First-principles data

[r2SCAN molecular dynamics] HfO2(-111) (monoclinic, clean surface), recoil ejection of Hf from the surface, kick 25° from the outward normal at a random open azimuth to the Hf atom, which has 6 Hf-O bonds to the surface and lies 0.91 Å below the highest atom, 1.31 nm² cell at 0 K, one trajectory after a recoil of 28.91 eV, the departing fragment being the kicked atoms with any ligands that hung on them, less any that have broken away (remark: may be off, as the trajectory didn't conserve energy well): sum of the atomic-sphere magnetic moments of the departing fragment at 11.1 fs = 0.00 μ_B, sum of the atomic-sphere magnetic moments of the departing fragment at 21.53 fs = 0.00 μ_B, sum of the atomic-sphere magnetic moments of the departing fragment at 32.93 fs = 0.00 μ_B, sum of the atomic-sphere magnetic moments of the departing fragment at 44.68 fs = 0.00 μ_B, sum of the atomic-sphere magnetic moments of the departing fragment at 59.83 fs = 0.00 μ_B, sum of the atomic-sphere magnetic moments of the departing fragment at 74.12 fs = 0.00 μ_B